{"formula": "otherwise clean InN(10-10) surface", "case": "reaction OH* → O* + H* (decomposition of an adsorbed fragment; the group's H moves to a surface N atom that is three or more bonds from its site, and its O atom bonds to a surface In atom that is two bonds from its site) at two bonded surface atoms (In-OH and N-H), 1.61 nm² supercell", "xc": "r2SCAN+rVV10", "d(H–N) at the TS (bond formed) [angstrom]": 1.14, "d(O–In) at the TS (bond formed) [angstrom]": 3.69, "d(O–H) at the TS (bond cleaved) [angstrom]": 1.44, "lower bound on the imaginary vibrational wavenumber of the transition state [cm⁻¹]": 565}
{"formula": "(0001)-oriented beta-Si3N4 with surface concentrations of 6.0 NH2/nm2 and 6.0 NH/nm2", "case": "reaction N-H* + SiH2(NMe2)2 → N-SiH2(NMe2)* + HNMe2 (first ligand exchange), cell area 1.50 nm²", "xc": "r2SCAN+rVV10", "TS bond length of the new H-N bond [angstrom]": 1.37, "TS bond length of the new Si-N bond [angstrom]": 1.86, "TS bond length of the scissile N-H bond [angstrom]": 1.27, "TS bond length of the scissile Si-N bond [angstrom]": 1.98, "lower bound for the imaginary frequency ν‡ at the saddle point [cm⁻¹]": 1290}
{"formula": "amorphous Si2N2O with 1.7 NH2, 3.4 OH and 3.4 NH per nm²", "case": "reaction NH2* + H2S → SH* + NH3 (surface group's replacement), cell area 1.18 nm²", "xc": "r2SCAN+rVV10", "remark": "one patch of a glass that a learned potential made", "TS bond length of the new H-N bond [angstrom]": 1.04, "TS bond length of the new Si-S bond [angstrom]": 3.04, "TS bond length of the scissile S-H bond [angstrom]": 2.34, "TS bond length of the scissile Si-N bond [angstrom]": 1.84}
{"formula": "hydroxylated monoclinic HfO2(-111) with 2.3 terminal and 2.3 bridging OH/nm²", "case": "reaction O-SiH2(NHtBu)* + H2O → O-SiH2(OH)* + tBuNH2 (co-reactant's ligand exchange; following O-H* + SiH2(NHtBu)2 → O-SiH2(NHtBu)* + tBuNH2; the grafted Si is bonded to two O of the surface), 1.31 nm² supercell", "xc": "r2SCAN+rVV10", "d(H–N) at the TS (bond formed) [angstrom]": 1.84, "d(Si–O) at the TS (bond formed) [angstrom]": 1.95, "d(O–H) at the TS (bond cleaved) [angstrom]": 0.99, "d(Hf–N) at the TS (bond cleaved) [angstrom]": 2.22, "d(Si–N) at the TS (bond cleaved) [angstrom]": 2.65, "lower bound on the imaginary vibrational wavenumber of the transition state [cm⁻¹]": 193}
{"formula": "Si(100)-(2×1), with one H on each dimer atom", "case": "reaction Si-H* + P(NMe2)3 → Si-P(NMe2)2* + HNMe2 (ligand exchange on a hydrogen-ended surface), 1.18 nm² cell", "xc": "r2SCAN+rVV10", "TS bond length of the new H-N bond [angstrom]": 1.02, "TS bond length of the new P-Si bond [angstrom]": 2.77, "TS bond length of the scissile Si-H bond [angstrom]": 2.60, "TS bond length of the scissile P-N bond [angstrom]": 2.44}